Calculated properties

C on O's site next to La on Hf's site in monoclinic HfO2 (P21/c) (charge +2, spin 1/2, on the O site with 3 Hf at a mean 2.08 Å, about C1 symmetry, nucleus: Hf with 7 O at 2.02 to 2.27 Å, 3.21 Å from the atom with the most spin) was studied in r2SCAN on HSE06 geometries (remark: the isotropic part lacks core polarization), where its ¹⁷⁷Hf isotropic hyperfine parameter a_iso equals 30.8 MHz and its ¹⁷⁷Hf anisotropic hyperfine parameter b (A∥ = a + 2b) equals 1.89 MHz.